Compound; System; Method; Remark; N 1s BE (vs. E_vac of the adsorbate-free surface, one-point calibration to experiment) [eV]
α-cristobalite SiO2(101) with 4.9 Si-CH3 per nm²; "N atom (in C4H12N2Sn, which has no bond to the surface; bonded to 2 C and Sn; one of 2 alike) of reacted Sn(NMe2)4 (split into C7H21N3Sn (with CH3 from the slab, with no bond to the surface) and C2H6N (on Si)), coverage 0.61 per nm²"; PBEsol ΔSCF on r2SCAN+rVV10 geometries; "its lab check passed, but had no case like this; other products may be lower"; 402.17
bare alpha-Al2O3 (0001); N atom (bonded to 2 C and Si) of intact adsorbed SiH(NMe2)3, 0.73 nm⁻² coverage; HSE06 ΔSCF on r2SCAN+rVV10 geometries; its lab check passed, but had no case like this; 404.84